Simulation summary

r2SCAN meta-GGA predicts that EuGa₂As₂O₇ (No. 155) has an rms displacement of O along c at 298 K of 0.139 Å and a u_rms of O perpendicular to c at 298 K of 0.145 Å.
r2SCAN+U predicts that Bi₂MnTiO₆ (No. 146) has an rms displacement of O along c at 298 K of 0.095 Å and a u_rms of O perpendicular to c at 298 K of 0.101 Å.
r2SCAN+U predicts that Mg₂MnWO₆ (No. 146) has an rms displacement of O along c at 298 K of 0.078 Å and a u_rms of O perpendicular to c at 298 K of 0.074 Å.
r2SCAN meta-GGA gives BaAu₂GeS₄ (No. 20) a Ba a-axis RMS displacement at 298 K of 0.160 Å, a Ba rms displacement from equilibrium along b, ⟨u_b²⟩^(1/2), at 298 K of 0.130 Å, an rms displacement of Ba along c at 298 K of 0.140 Å, an Au a-axis RMS displacement at 298 K of 0.111 Å, an Au rms displacement from equilibrium along b, ⟨u_b²⟩^(1/2), at 298 K of 0.135 Å and an rms displacement of Au along c at 298 K of 0.140 Å.
r2SCAN+rVV10 predicts that NH4BAsO4F (Cc) has a N a-axis RMS displacement at 298 K of 0.126 Å, a N rms displacement from equilibrium along b, ⟨u_b²⟩^(1/2), at 298 K of 0.121 Å, an rms displacement of N along c at 298 K of 0.113 Å, a H a-axis RMS displacement at 298 K of 0.193 Å, a H rms displacement from equilibrium along b, ⟨u_b²⟩^(1/2), at 298 K of 0.182 Å and an rms displacement of H along c at 298 K of 0.182 Å.
r2SCAN meta-GGA gives LaAuOTe (No. 67) an O a-axis RMS displacement at 298 K of 0.082 Å, an O rms displacement from equilibrium along b, ⟨u_b²⟩^(1/2), at 298 K of 0.085 Å, an rms displacement of O along c at 298 K of 0.098 Å, a Te a-axis RMS displacement at 298 K of 0.096 Å, a Te rms displacement from equilibrium along b, ⟨u_b²⟩^(1/2), at 298 K of 0.112 Å and an rms displacement of Te along c at 298 K of 0.091 Å.
r2SCAN meta-GGA gives CuGaTeS (No. 24) a Te a-axis RMS displacement at 298 K of 0.093 Å, a Te rms displacement from equilibrium along b, ⟨u_b²⟩^(1/2), at 298 K of 0.096 Å, an rms displacement of Te along c at 298 K of 0.094 Å, a S a-axis RMS displacement at 298 K of 0.096 Å, a S rms displacement from equilibrium along b, ⟨u_b²⟩^(1/2), at 298 K of 0.096 Å and an rms displacement of S along c at 298 K of 0.096 Å.
r2SCAN+rVV10 predicts that HgGaSbTe (No. 160) has an rms displacement of Hg along c at 298 K of 0.153 Å, a u_rms of Hg perpendicular to c at 298 K of 0.204 Å, an rms displacement of Ga along c at 298 K of 0.132 Å, a u_rms of Ga perpendicular to c at 298 K of 0.124 Å, an rms displacement of Sb along c at 298 K of 0.134 Å and a u_rms of Sb perpendicular to c at 298 K of 0.114 Å.
r2SCAN meta-GGA gives YAgTe₂O₈ (No. 82) an rms displacement of O along c at 298 K of 0.099 Å and a u_rms of O perpendicular to c at 298 K of 0.103 Å.
r2SCAN meta-GGA gives Cu2CdSiSe2S2 (Fmm2) a Si a-axis RMS displacement at 298 K of 0.089 Å, a Si rms displacement from equilibrium along b, ⟨u_b²⟩^(1/2), at 298 K of 0.088 Å, an rms displacement of Si along c at 298 K of 0.086 Å, a Se a-axis RMS displacement at 298 K of 0.105 Å, a Se rms displacement from equilibrium along b, ⟨u_b²⟩^(1/2), at 298 K of 0.095 Å and an rms displacement of Se along c at 298 K of 0.097 Å.
r2SCAN+U predicts that Bi₂NiPtO₆ (No. 146) has an rms displacement of Bi along c at 298 K of 0.077 Å, a u_rms of Bi perpendicular to c at 298 K of 0.079 Å, an rms displacement of Ni along c at 298 K of 0.074 Å, a u_rms of Ni perpendicular to c at 298 K of 0.071 Å, an rms displacement of Pt along c at 298 K of 0.061 Å and a u_rms of Pt perpendicular to c at 298 K of 0.058 Å.
r2SCAN meta-GGA predicts that Rb₂CdP₂O₇ (No. 14) has a Rb a-axis RMS displacement at 298 K of 0.153 Å, a Rb rms displacement from equilibrium along b, ⟨u_b²⟩^(1/2), at 298 K of 0.138 Å, an rms displacement of Rb along c at 298 K of 0.143 Å, a Cd a-axis RMS displacement at 298 K of 0.099 Å, a Cd rms displacement from equilibrium along b, ⟨u_b²⟩^(1/2), at 298 K of 0.113 Å and an rms displacement of Cd along c at 298 K of 0.121 Å.